At the HSE06 (partly with r²SCAN force constants) + T-matrix and Boltzmann transport level, Zn<sub>In</sub> in bixbyite indium oxide (Ia-3) (In(C2) site, q = -1, without phonon-carrier scattering, n<sub>def</sub> = 1e20 cm⁻³) (remark: the same calculation in r2SCAN missed its lab check on dopants that give free carriers; the defect's scattering is probably a little low) shows a lattice thermal conductivity κ<sub>L</sub> at 300 K including only the force-constant perturbation of the defect of 11.8 W/(m K).
At the HSE06 on r²SCAN geometries level, an In atom (neighbours O at 2.08, 2.22, 2.29, 2.38 and 2.39 Å; H at 1.79 Å; nearest metal Ga at 3.02 Å; 1.79 Å from the defect) at interstitial H (charge -1; as H on metal; nearest metals In at 1.8 Å, Ga at 2.1 Å, Ga at 2.6 Å, Ga at 2.8 Å and Ga at 2.8 Å) in amorphous InGaZnO4 (cooled at 3 K/ps) (remark: such values missed their lab check, which had only other elements; a learned potential made the glass; usually not the lowest form at this charge; includes a lasting rearrangement of the glass) shows a ¹¹⁵In NQCC (C_Q) of -416 MHz and an EFG asymmetry parameter η of 0.45.
According to PBEsol, TiS (titanium monosulfide) (P-6m2) (crystal structure from r2SCAN) has an average Fermi velocity of 2.79 ×10⁵ m/s.
According to PBE0-D3(BJ), the gas-phase reaction Si(NMe2)3(Me-amd) → Si(NMe2)3 + Me-amd (Me-amd: N,N'-dimethylacetamidinato) (remark: not checked against measurements) has a DH_298 (bond dissociation enthalpy) of 390.0 kJ mol⁻¹ and an entropy of reaction at 298 K and 1 bar of 234 J/(mol K).
At the r²SCAN+rVV10 level, a gain peak (mostly the Si-O stretch of O bonded to Hf and Si) in the infrared difference spectrum (after less before, reacting groups only, field normal to the surface, 20 cm-1 line width) of the step O-H* + O-Hf(NEtMe)3* → (O)2Hf(NEtMe)2* + HNEtMe (earlier: Hf(NEtMe)4 binds at O-H and loses NEtMe as HNEtMe) on amorphous SiO<sub>2</sub> with 4.1 OH/nm² (computational cell 1.5 nm² in area) (remark: such values missed their lab check in r2SCAN+rVV10; one small patch, and a learned potential made the glass; the product may have lower forms) shows a band position (harmonic approximation) of 1032 cm⁻¹.
At the ωB97X-D3(BJ) level, gaseous Al(NMe2)3⁻ (doublet, anion of: tris(dimethylamido)aluminium) (remark: the ion is at best metastable) shows a vibrational zero-point energy of 6.637 eV.
At the LDA level, rutile TiO2 with 1 P for Ti and 1 N for O in 8 formula units (lowest arrangement found, stress-free, space group P1, the ideal rutile cell's axes a ≤ b) (remark: not checked against measurements) shows a lattice parameter along the a axis of 4.542 Å, a lattice parameter b of 4.622 Å, a cell length c of 2.902 Å, a volume per f.u. of 30.44 Å3 and a max. cell-angle deviation from 90° of 1.7 deg.
At the rev-vdW-DF2 level, the reaction Mo((CH3)3CNH)(NH3)* → Mo((CH3)3CN)(NH3)* + H* on Mo/N-terminated β-Mo2N(001) (remark: the program warned about an electronic state; the barrier may be too low, as DFT didn't follow the whole path) shows a breaking N-H bond distance at the TS of 1.38 Å, a magnitude of the imaginary vibrational wavenumber at the saddle point, slab kept rigid of 1295 cm⁻¹, a Bader charge on the adsorbate in the transition state (net) of -0.13 e and a ΔE<sub>ZPE</sub>‡ for the forward reaction of -0.20 eV.
At the r²SCAN-D4//ωB97X-D3(BJ) level, the gas-phase silylation SiH2Cl2 + SiH2Cl2 → SiH2ClSiHCl2 + HCl (remark: not checked against measurements) shows a heat of reaction ΔH at 298 K of 97.9 kJ mol⁻¹.
At the r²SCAN+rVV10 level, Ge<sub>Mo</sub> in 2H-molybdenum diselenide shows a Bader charge of the Ge atom in charge state +1 of 0.92 e, a Bader charge of the Ge atom in charge state 0 of 0.94 e, a Bader charge of the Ge atom in charge state -1 of 0.94 e and a Bader charge of the Ge atom in charge state -2 of 0.94 e.
At the r²SCAN level, an added nitrogen atom in amorphous WN (in one cell, at the highest saddle of the easiest endless path, with nearby atoms W 1.95, W 2.01, W 2.08, N 2.16, W 2.26 Å away) (remark: a learned potential made the glass) shows a q<sub>Bader</sub>(N) of -1.39 e, an approximate partial atomic volume of nitrogen of 1.4 Å3 and a largest displacement magnitude among host atoms (on N) of 1.61 Å.
According to LAK on r²SCAN geometries, an In atom (neighbours O at 2.15, 2.20, 2.20 and 2.30 Å; nearest metal Zn at 2.64 Å; 3.83 Å from the defect) with the most spin in its sphere at an O vacancy (charge +1; the missing O was bonded to 3 In and 1 Zn; nearest metals In at 2.3 Å, In at 2.4 Å, Zn at 2.5 Å, In at 2.8 Å and Ga at 3.0 Å) in amorphous In-Ga-Zn oxide (In:Ga:Zn = 2:1:3) (remark: a learned potential made the glass; this form is never the stable one in HSE06) has a s contribution to the local spin moment in the PAW sphere of 0.163 electrons, an atomic p spin population (PAW sphere) of 0.113 electrons and a d component of the site-projected spin magnetisation (PAW sphere) of -0.002 electrons.
At the HSE06 on r²SCAN+rVV10 geometries level, antipolar orthorhombic (Pbca) Hf0.5Zr0.5O2 with Ti on 6.25% of the cation sites (clamped to the polar phase's (111) plane at -3% biaxial strain, in its own lowest orientation, one quasi-random Hf15Zr15Ti2O64 cell) (remark: not checked against measurements) shows an energy above the polar Pca2_1 film of -22.8 meV per formula unit.
At the r²SCAN level, an O atom (of a hydroxyl; neighbours Zn at 2.06 Å (which has 4 O), Zn at 2.21 Å (4 O), Zn at 2.30 Å (5 O); H at 0.973 Å; 0.97 Å from the defect) at interstitial H (charge +1; as a hydroxyl; nearest metals Zn at 2.5 Å, Zn at 2.5 Å, Zn at 2.7 Å, Zn at 2.9 Å and Zn at 3.2 Å) in amorphous ternary oxide containing gallium and zinc in a mole ratio of 1 to 2 (remark: such values missed their lab check; a learned potential made the glass; includes a lasting rearrangement of the glass) shows a C_Q(¹⁷O) of -6.14 MHz and an EFG asymmetry parameter η of 0.43.
At the r²SCAN level, interstitial O in a stack with an a-HfO<sub>2</sub> dielectric and Pt(111) top and bottom electrodes (9.3 Å from the outermost electrode plane at interface 2, in a-HfO<sub>2</sub>, 9.9×10¹³ cm⁻²) (remark: one site in one model; the defect moves or rebonds away from this site; includes another atom's leaving its site; includes a wider rearrangement of the stack; only one void was searched; not checked against measurements) shows a formation energy with E<sub>F</sub> at the electrode Fermi level, relative to O<sub>2</sub> molecules of -0.80 eV.
At the scalar-relativistic PBE0 level, a pair of neutral Na and Mo atoms in vacuum (lowest state found, E(AB) − E(A) − E(B)) (remark: not checked against measurements) shows an energy relative to the separated atoms at R = 0.5 Å of 934.5 eV, an energy relative to the separated atoms at R = 0.6 Å of 514.2 eV, an energy relative to the separated atoms at R = 0.7 Å of 299.6 eV, an energy relative to the separated atoms at R = 0.8 Å of 187.6 eV, an energy relative to the separated atoms at R = 0.9 Å of 124.6 eV and an energy relative to the separated atoms at R = 1 Å of 84.57 eV.
At the PBEsol (partly with r²SCAN force constants) + T-matrix and Boltzmann transport level, interstitial C in wurtzite AlN (P63mc) (charge -2, no free-carrier scattering, 1e20 defects/cm³, averaged over directions) (remark: the same calculation in r2SCAN missed its lab check on dopants that give free carriers; the defect's scattering is probably a little low; from a small supercell, whose images affect the defect strongly) shows a κ<sub>lat</sub>(200 K) of 175 W/(m K), a κ<sub>lat</sub>(400 K) of 99.4 W/(m K) and a κ<sub>lat</sub>(600 K) of 72.2 W/(m K).
At the PBEsol level, the anatase polymorph of TiO<sub>2</sub> with substitution of 1 Ti by Ga and 1 O by Cl in every 8 formula units (relaxed to zero stress, lowest-energy configuration sampled, SG P1, axes as in ideal anatase, a ≤ b) (remark: not checked against measurements; includes local shifts around the defects) shows an average a-axis polar displacement of titanium atoms of 0.015 Å, a mean Ti polar displacement ⟨u<sub>b</sub>⟩ of 0.169 Å, an average polar shift of Ti in the c direction of 0.021 Å and an ionic contribution to the polarization based on formal charges of 17.5 μC cm⁻².
According to r²SCAN+rVV10, a Cl atom (bonded to Ru of the surface; one of 3 alike) of reacted InCl3 (split into In (on Ru) and 3 × Cl (on Ru)) on 0.25 ML O(hcp)/Ru(0001)-(2×2) (adsorbed at an areal density of 0.99/nm²) (remark: other products may be lower) has a Cl–Ru bond length to the surface of 2.34 Å and a vertical distance above the highest heavy atom of the adsorbate-free surface of 1.2 Å.
According to scalar-relativistic r²SCAN, an isolated pair of neutral Cl and Cr atoms (lowest electronic state found, relative to the separate atoms) (remark: not checked against measurements) has an energy relative to the separated atoms at R = 0.5 Å of 842.0 eV, an energy relative to the separated atoms at R = 0.6 Å of 496.0 eV, an energy relative to the separated atoms at R = 0.7 Å of 299.0 eV, an energy relative to the separated atoms at R = 0.8 Å of 176.0 eV, an energy relative to the separated atoms at R = 0.9 Å of 106.1 eV and an energy relative to the separated atoms at R = 1 Å of 67.71 eV.
According to r²SCAN, an added oxygen atom in amorphous Ta<sub>50</sub>Si<sub>20</sub>N<sub>30</sub> (energetically most favourable site in one cell, with tantalum neighbours 2.04, 2.12, 2.13 and 2.16 Å away, ZPVE omitted) (remark: not checked against measurements; a learned potential made the glass) has a solution energy E<sub>sol</sub> at the lowest-energy site (per atom, referenced to triplet O<sub>2</sub> gas) of -3.64 eV.
At the ωB97M-V/SMD//B3LYP-D4 level, Ge–O bond cleavage in Ge(OH)<sub>3</sub>-OSi(OH)<sub>3</sub>, a cluster model of oxidized SiGe, via acidic hydrolysis with H<sub>3</sub>O⁺ in aqueous solution (extra explicit waters: 3, etchant: 1 M, mechanism: associative) (remark: this method missed its lab check; the change with temperature is unreliable; probably too high, as the hydronium must stay beside the bond) shows a maximum Gibbs energy rise from the reactants or any minimum to a later transition state at 80 °C of 76.6 kJ mol⁻¹, a base-10 logarithm of the per-bond Eyring rate in s⁻¹ at 80 °C and an etchant concentration of 1 mol L⁻¹ of 1.5, a maximum Gibbs energy rise from the reactants or any minimum to a later transition state at 160 °C of 96.1 kJ mol⁻¹ and a base-10 logarithm of the per-bond Eyring rate in s⁻¹ at 160 °C and an etchant concentration of 1 mol L⁻¹ of 1.4.
At the rev-vdW-DF2//r²SCAN+rVV10 level, bare Cu(111) following sulfur adsorption, 4.6 × 10¹⁴ cm⁻² S added (periodic surface cell, 0.66 nm² in area) (remark: r2SCAN+rVV10 missed its lab check on level shifts) shows a φ of 5.66 eV and a work function change relative to the unmodified surface of 0.60 eV.
At the G0W0 from r²SCAN + r²SCAN relaxation energies level, a vanadium dopant on a zirconium site in ferroelectric orthorhombic zirconia (remark: less sure for a partly filled d or f shell; the host's gap may be too narrow; not converged with the cell's size; not checked against measurements) shows a charge-state transition level (+1/0) referenced to the VBM of 2.08 eV.
At the PBEsol level, BaCuSn<sub>2</sub> (Cmcm) (DFT-r2SCAN optimised structure, c<sub>0</sub> < a<sub>0</sub> < b<sub>0</sub>) shows an average Fermi velocity of 6.54 ×10⁵ m/s.
According to HSE06, V_O defect in the interface region of a-Al<sub>2</sub>O<sub>3</sub> on a-In<sub>3</sub>GaZn<sub>2</sub>O<sub>8</sub> (0.6 Å from interface 2 in a-In<sub>3</sub>GaZn<sub>2</sub>O<sub>8</sub>, coordinated by 1 Al, 1 Ga and 1 In) (remark: one site in one model; not converged with the cell's size; a lower structure may be missing; this method missed its lab check) has an effective electron correlation energy, U_eff, of the defect in charge state +1 of -0.69 eV.
At the rev-vdW-DF2 level, an extra S atom at an interstitial site inside free-standing monolayer GaS (remark: one charge is never the lowest in HSE06 (negative U); its spin or shape changed in this method; such values missed their lab check) shows a charge-state transition level (+2/+1) referenced to the VBM of -0.67 eV, a charge-state transition level (+2/+1) under the CBM of 3.10 eV, an ε(+2/+1) vs. vacuum of -7.12 eV, a charge-state transition level (+1/0) referenced to the VBM of -0.28 eV, a charge-state transition level (+1/0) under the CBM of 2.71 eV and an ε(+1/0) vs. vacuum of -6.73 eV.
At the ωB97M-V//ωB97X-D3(BJ) level, the gas-phase dissociation MoCl4(PMe3)2⁻ → MoCl4(PMe3)⁻ + PMe3 (remark: not checked against measurements) shows a fragmentation energy at 0 K of 1.41 eV.
According to RPBE, an ordered alloy with tin at a site fraction x = 1/32 on the silicon sublattice of Si (silicon) (Fd-3m) (Si<sub>31</sub>Sn (I-43m), uncharged cell) has a mean lattice parameter ⟨a⟩ (host-cell basis) of 5.533 Å.
According to HISS, N on O's site in amorphous In-Ga-Zn oxide (In:Ga:Zn = 1:1:2) (at an O site originally bonded to Ga at 1.80 Å, Ga at 1.88 Å, Zn at 1.96 Å) (remark: a learned potential made the glass; not checked against measurements, and a related check on crystals missed; a single hole may be bound too weakly; one site in one model) has a charge-state transition level (+1/0) under the CBM of 2.16 eV, a charge-state transition level (0/−1) under the CBM of 1.22 eV, a charge-state transition level (+1/0) referenced to the VBM of 1.31 eV and a charge-state transition level (0/−1) referenced to the VBM of 2.25 eV.
According to r²SCAN+rVV10 on rescaled rev-vdW-DF2 geometries, Hf in place of one Ni atom 3.8 Å below the Si-terminated NiSi2(111) surface (remark: the same calculation in rev-vdW-DF2 missed its lab check on pure metals; a whole plane shifted sideways, so it may depend on the slab's size; metastable, as a structure with a displaced host atom lies lower) has a Hf-on-Ni substitutional formation energy E<sub>form</sub> with chemical potentials from the elemental solids (Ni ferromagnetic) of 3.27 eV.
At the a collision-limit estimate on PBE0-D3(BJ) with Lindemann falloff level, the gas-phase reaction Al(CH3CH(CH3)O)I2 → Al(CH3CH(CH3)O)I + I (remark: not checked against measurements) shows a log₁₀ k<sub>ub</sub> (s⁻¹), upper bound at T = 300 °C and p(N<sub>2</sub>) = 100 Pa of -12.7.